Calculated properties

Q: What does r²SCAN+SOC give for Ti3Ta2N4 in C2/m (at 4 GPa)?
A: The mean atomic volume is 10.7 A^3/atom.

Task: estimate the r²SCAN result for Ti5Ru3 in P4/mmm (+1.6% biaxial strain in the (100) plane).
Answer: mean atomic volume 15.3 A^3/atom

Q: What does MACE-MPA-0 (machine-learned potential) give for Ce₂FeGe₄ in Amm2 (ε_[100] = -2%, uniaxial)?
A: The mean atomic volume is 20.2 A^3/atom.

Task: estimate the HSE06 result for PbSe₃SnZn in I4mm (at p = 1 GPa) (remark: doubtful: the average over energy may be far from the value at the Fermi level itself, and can even change the other way).
Answer: mean density of states in a window of roughly ±0.2 eV centred on EF 0.059 states/eV per atom

Q: What does r²SCAN give for BrF₃PdTl₂ in Amm2 (remark: doubtful)?
A: The harmonic mean of the directional hole effective masses is 2.371 m_0.

Task: estimate the PET-MAD-S 1.6 (machine-learned potential) result for Au₄Ca₃Sc in P4/mmm ((001) biaxial strain, ε = -3%).
Answer: ΔE vs. the undeformed cell 12.47 meV/atom and mean biaxial stress (tension positive) -2.967 GPa

Task: estimate the PBEsol result for MgPb₂S₄Zn in I4̄ (at p = 2 GPa) (remark: doubtful: the cells may differ in a second way, such as a distortion that only some of them made, so their differences needn't come from the stated change).
Answer: dilatation ΔV/V -16.71 %

Task: estimate the HSE06 result for Ag₂Al₄CuIr in P3m1 ((0001) biaxial strain, ε∥ = +1.5%, ε⊥ = 0).
Answer: computed Eg 0.00 eV

Q: What does r²SCAN give for TeZn in P6₄22 ((112̄0) biaxial strain, ε = -2.4%)?
A: The me* is 0.09 m_0.
Measurements on unstrained TeZn (cubic (Td), F-43m) find an electron mass of 0.12 m_e (single crystal).

Q: What does PBEsol give for Fe₂InTi in P4/mmm (parallel spin configuration)?
A: The mean density of states in a window of roughly ±0.4 eV centred on EF is 1.075 states/eV per atom, the spin polarization P close to the Fermi level is -43.57 % and the largest local spin magnetic moment μ_spin is 0.508 μ_B.

Task: estimate the r²SCAN result for Hf₂OTi in Cc.
Answer: K0 157 GPa

Q: What does vdW-DF give for GeSi₇Sn₆ in Imm2 (remark: doubtful: it includes the strain energy of another functional's geometry)?
A: The formation energy from the elements is 0.20 eV per atom.

Task: estimate the r²SCAN result for AlCo₂W in Fm3̄m.
Answer: computed Eg 0.00 eV

Q: What does r²SCAN give for GaNb₆Ti in Amm2?
A: The mean density of states in a window of roughly ±0.2 eV centred on EF is 1.055 states/eV per atom.

Q: What does LDA give for BaCo₂Ge in P6₃/mmc (at p = 6 GPa) (remark: doubtful)?
A: The mean atomic volume is 18.0 A^3/atom.

Q: What does revPBE0 give for BaAl2V2O8 in P-3 (on the lattice of BaAl2Zr2O8)?
A: The magnetic moment is 0.15 μ_B/atom.

Q: What does PBEsol give for α-CW (+3% axial strain along [112̄0] at fixed cross-section)?
A: The computed Eg is 0.00 eV.
As measured, unstrained CW (P-6m2) has a band gap of 0 eV (a metal, no gap).

Task: estimate the HLE16 result for BeSe in P63/mmc (at 4 GPa).
Answer: me* 0.40 m_0

Q: What does MACE-MPA-0 (machine-learned potential) give for Co₂Nb₃NiSi₃ in P3m1?
A: The elastic stiffness c44 is 60.23 GPa, the VRH Poisson's ratio is 0.342, the polycrystalline longitudinal sound velocity is 5.911 km s⁻¹, the S-wave velocity of the polycrystalline material is 2.900 km s⁻¹ and the θD from elastic constants is 390.6 K.

Task: estimate the r²SCAN+D3(BJ) result for CClF₃ in Cmc2₁ (remark: doubtful: two programs disagree under rVV10).
Answer: mean atomic volume 16.0 A^3/atom

Task: estimate the rMS-RPBEl result for Au₂PbSb in P4/mmm.
Answer: mean atomic volume 24.1 A^3/atom

Q: What does PBEsol give for Nb2C in P-3m1?
A: The mean atomic volume is 13.8 A^3/atom.

Q: What does SevenNet-l3i5 (machine-learned potential) give for O₆Si₂Sn in C2?
A: The mean atomic volume is 14.8 A^3/atom.

Task: estimate the r²SCAN result for Ag₃Cu₂Sc₃ in P6̄2m (remark: doubtful).
Answer: elastic stiffness c33 112.7 GPa